Computed values

Task: estimate the r2SCAN + SOC result for phi-AgIn$_{2}$ (remark: not checked against measurements).
Answer: electron-phonon coupling constant λ 0.822, transport electron-phonon coupling constant λ_tr (along a) 0.755, transport electron-phonon coupling constant λ_tr (along c) 0.792 and logarithmic average phonon energy ω_log 6.88 meV

Q: What does ωB97X-D3(BJ) give for gaseous SeHI (name: hydridoiodoselenium)?
A: The harmonic wavenumber (mode 1 of 3 in ascending order) is 281 cm-1, the harmonic wavenumber (mode 2 of 3 in ascending order) is 749 cm-1 and the harmonic wavenumber (mode 3 of 3 in ascending order) is 2488 cm-1.